First-principles data

## BaNiGe (space group Pnma), Si substituting for Ge, 1 in 8
r2SCAN results
unit-cell parameter a: 6.013 Å
unit cell dimension b: 4.168 Å
length of lattice vector c: 12.04 Å
mean dopant–neighbour distance over the 3 closest atoms: 2.236 Å
atomic volume change ΔΩ/Ω0: -0.313 %

## Mg16C16GeN31 (space group R3m)
r2SCAN results
unit-cell parameter a: 13.23 Å
length of lattice vector c: 14.26 Å